Compound & Method & Remark & Dissociation energy at 0 K [eV] \\
\hline
gas-phase dissociation CMe⁻ → C + CH3⁻ & ωB97M-V//ωB97X-D3(BJ) & not checked against measurements & 4.20 \\